Simulation summary

According to r2SCAN+rVV10, ScTi$_3$N$_5$ [Cm] has a net moment of 0.00 μB per atom.

According to PBE0, Cs$_2$PbZnF$_6$ [P4mm] has a net moment of 0.00 μB per atom.

According to r2SCAN, lutetium oxychloride [P2$_1$3] has a net moment of 0.00 μB per atom.

At the r2SCAN level, YAuAl [P$\bar{6}$m2] shows a net moment of 0.00 μB per atom.

According to r2SCAN+rVV10, Cs$_2$FeAuCl$_6$ [I4/mmm] has a net moment of 0.00 μB per atom.

At the PBE level, tantalum phosphide [P$\bar{6}$m2] shows a net moment of 0.00 μB per atom.

According to r2SCAN, U$_3$Pd$_3$Ga$_8$ [C2/m] has a net moment of 0.00 μB per atom.

According to HSEsol, K2PtS2 [Immm] has a net moment of 0.00 μB per atom.

According to PBE, NaGdPb [P6$_3$/mmc] has a net moment of 0.00 μB per atom.

According to r2SCAN, CsKAs$_2$O$_6$ [P2$_1$] has a net moment of 0.00 μB per atom.

According to r2SCAN, MnFe$_5$N$_2$ [C2] has a net moment of 1.22 μB per atom.

According to r2SCAN+rVV10, BaAg$_2$SiTe$_4$ [I$\bar{4}$2m] has a net moment of 0.00 μB per atom.

According to r2SCAN, CeMg$_8$Ni [P4/m] has a net moment of 0.18 μB per atom.

At the r2SCAN+rVV10 level, niobium triiodide [C2/m] shows a net moment of 0.00 μB per atom.

According to r2SCAN, HfMoSn$_4$ [F222] has a net moment of 0.00 μB per atom.

At the HSEsol level, Zn$_3$Al$_2$Te$_6$ [R3] shows a net moment of 0.00 μB per atom.